{"compound": "triclinic CuV2O6(101) surface", "method": "r2SCAN+U+rVV10", "surface energy [J/m2]": 0.9}
{"compound": "Tl2Hg3S4", "space_group": "C2/c", "method": "r2SCAN+rVV10", "net magnetic moment [μB/atom]": 0.0}